According to PBEsol on HSE06 geometries, a Si-on-B substitution paired with a B vacancy defect in h-BN in P6₃/mmc (at the measured lattice, charge -3, spin 1/2, about C1 symmetry, nucleus: B with 4 N at 1.54 to 1.57 Å, 2.94 Å from the atom with the most spin) has an isotropic ¹¹B hyperfine coupling a of 24.9 MHz, an axial ¹¹B hyperfine coupling b (A∥ = a + 2b) of 3.08 MHz, a quadrupole coupling eQVzz/h of ¹¹B of 0.28 MHz and a net spin on the atom (in its Voronoi cell) of 0.025 electrons.